| Formula | Space group | Case | Method | Remark | Calculated band-gap energy [eV] | experiment |
|---|---|---|---|---|---|---|
| Ag8Ca3 | Im-3m | - | DFT (PBEsol) | - | 0.0 | - |
| AlInO3 | R-3c | - | DFT-LDA | - | 2.1 | - |
| AsSSbTe2 | - | freestanding sheet | HSE03 | - | 1.2 | - |
| DyZnPO | R-3m | - | DFT (PBEsol) | - | 0.0 | - |
| Cl3NaTl | Fm-3m | - | HSE06@PBE | - | 1.5 | - |
| silicon(IV) oxide (SiO2) | Fd-3m | - | PBE+D3(BJ) | - | 5.4 | SiO2 (amorphous): band gap 8.9 eV (approximate) |
| willemite-II Si3N4 | I-43d | - | B3LYP | - | 6.2 | Si3N4 (amorphous): band gap 5.0 eV (298 K) |
| PtS4Se2Sn2 | P3m1 | - | HSE06 hybrid DFT | - | 0.7 | - |
| CSiTiV | R3m | - | r2SCAN+D3(BJ) | - | 0.0 | - |
| Al3AsSb2 | P3m1 | +4.5% shear, axes [0001] and [1-100] | GW (G0W0@LDA) | - | 0.7 | - |
| Cu4MgPb | P-6m2 | pressure: 10 GPa | WC | - | 0.0 | - |
| rutile (titanium(IV) oxide) | - | (001) biaxial strain, ε∥ = +2.25%, ε⊥ = 0 | WC | - | 1.8 | unstrained TiO2 (rutile, P42/mnm): band gap 3.0 eV |
| GaInSe2 | R3m | - | DFT-LDA | doubtful: the gap is so narrow that the bands may be crossed or inverted | 0.1 | - |
| R-niobia | C2/m | uniaxial strain ε = +2% along [100] | GW (G0W0@PBE) | - | 3.5 | Nb2O5 (phase not stated): band gap 3.4 eV (n-type) |
| TaMoO4 | P-6m2 | - | DFT (PBE) | - | 0.0 | - |
| Pt2Se6Zr | P-3m1 | biaxially strained by +2.4% in the (0001) plane | vdW-DF | - | 0.0 | - |